{"compound": "the gas-phase ion-pair formation e⁻ + InMe(dmae) → In(dmae)⁺ + CH3⁻ + e⁻", "system": "dmae: 2-dimethylaminoethoxo", "method": "r2SCAN-D4//ωB97X-D3(BJ)", "remark": "not checked against measurements", "thermochemical threshold energy at 0 K [eV]": 8.25}
{"compound": "gas-phase dissociation InH2Ph → InHPh + H", "method": "CCSD(T)//ωB97X-D3(BJ)", "remark": "not checked against measurements", "bond dissociation energy at 0 K [eV]": 3.06}
{"compound": "(Y, Ta):Hf0.5Zr0.5O2, antipolar orthorhombic Pbca, Y/(all cations) = 12.5%, Ta/(all cations) = 12.5%", "system": "stress-free, Hf12Zr12Y4Ta4O64 SQS supercell, one configuration", "method": "HSE06 on r2SCAN+rVV10 geometries", "remark": "not checked against measurements", "energy relative to the polar Pca21 phase [meV per formula unit]": -7.7}
{"compound": "hydroxylated (101) surface of α-cristobalite SiO2 with 4.9 single silanol groups nm⁻²", "system": "etch step (*CH2)2(*O)SiF + H(g) → (*CH2)(*O)SiF• + *CH3 (H• breaking the Si-C back bond, from the C side; CH2 in place of two of the site's O neighbours), in-plane supercell area: 1.63 nm2", "method": "ωB97M-V//r2SCAN+rVV10", "remark": "not checked against measurements", "adsorption energy before reaction (negative if bound) [eV]": 0.04}
{"compound": "hydroxylated monoclinic ZrO2(001) with 7.5×10¹⁴ cm⁻² bridging OH groups", "system": "reaction O-H* + AlEt3 → O-AlEt2* + C2H6 (first ligand exchange), 1.07 nm² simulation cell", "method": "r2SCAN+rVV10", "length of the new Al-O bond in the product [Å]": 1.82}
{"compound": "copper on the Al sublattice at the Σ3 (112)[1-10] symmetric tilt grain boundary in NiAl with the CsCl structure", "system": "solute coverage of 1.24 nm⁻²", "method": "RPBE", "remark": "not checked against measurements", "segregation energy from the same sort of site in bulk NiAl (negative if bound) (most stable site) [eV]": -0.31}
{"compound": "dissociation of adsorbed HCl into Cl* and H* on Ir(111) at a Cl precoverage of 6.8 nm⁻²", "system": "periodic surface cell of 1.03 square nanometres", "method": "rev-vdW-DF2", "remark": "this method missed its lab check on clean surfaces' barriers; an adsorbed state may be short-lived", "activation barrier from the adsorbed reactant [eV]": 0.06}
{"compound": "zinc-blende Si0.5Ge0.5", "system": "Cu(i) defect, an ordered alloy, charge 0, spin 1/2, about Td symmetry, nucleus: Si with 4 Ge at 2.41 to 2.44 Å and 1 Cu at 2.45 Å, 2.45 Å from the atom with the most spin, mean of 4 alike", "method": "DD-PBE0 on HSE06 geometries", "remark": "probably depends on the cell's size; the isotropic part lacks core polarization", "isotropic ²⁹Si hyperfine coupling a [MHz]": -31.1, "axial ²⁹Si hyperfine coupling b (A∥ = a + 2b) [MHz]": 0.01}